When Ag1 Au1 Y1 Zn1 (F4̄3m) is calculated with r²SCAN, the density of states at the Fermi level with spin-orbit coupling is 0.59 per eV per atom. We ran r²SCAN on Fe1 Sn4 (I4/mmm) and found that its Curie-Weiss temperature θCW is 73 K. When Hg1 Li1 O1 (C2/m) is calculated with r2SCAN+rVV10 shifted to the HSE06 gap, the refractive index (589 nm, 43° from c) is 2.53, the refractive index at 589 nm for light polarized along b is 2.80 and the n (λ = 589 nm, E at 17° to a) is 3.06. We ran r²SCAN on ScRuSi (P-62m) and found that its mean Bader effective charge QB of Sc is 1.57 e, its mean Bader effective charge QB of Ru is -0.99 e and its mean Bader effective charge QB of Si is -0.59 e. When La2Pd2In (P4/mbm) is calculated with r²SCAN, the enthalpy of formation is -0.90 eV/atom. When Cu2 Fe1 S8 Ti3 (R3̄m) is calculated with HSE, the calculated E_gap is 0.21 eV. We ran r2SCAN+rVV10 on Na2Pa2ZrSe6 (C2/m) and found that its average volume per atom is 26.5 A^3/atom. When Ba2 Ga4 Si3 Zn1 (P4̄m2) is calculated with r²SCAN, the mean Ba Bader volume is 25.2 Å3, the mean Zn Bader volume is 18.6 Å3, the mean Ga Bader volume is 19.4 Å3 and the mean Si Bader volume is 23.0 Å3. When Mn1 O4 Ti1 (P2/c) is calculated with r2SCAN+U, the average spin moment ms per Mn site including the moments it induces is 3 μ_B. When Al1 H6 K1 Rb2 (Fm3̄m) is calculated with r²SCAN, the effective mass of electrons is 0.41 m_0. We ran r2SCAN+rVV10 on C10H8F3LiN4O (P-1) and found that its EFG tensor eigenvalue Vzz for Li is 0.105 ×10²¹ V/m², its EFG asymmetry parameter η at the Li site is 0.75, its Li quadrupolar coupling constant CQ (absolute value) is 0.102 MHz, its highest pure quadrupole resonance frequency of lithium is 0.055 MHz, its EFG tensor eigenvalue Vzz for O is -18.7 ×10²¹ V/m² and its EFG asymmetry parameter η at the O site is 0.82. We ran r2SCAN+rVV10 on Ca1 Cu1 La1 Se1 Te2 (Cmcm) and found that its formation energy relative to the convex hull is 106 meV per atom, its energy of cohesion is 4.54 eV/atom, its mass density is 5.74 g/cm3 and its energy of formation including the spin-orbit interaction is -1.489 eV/atom.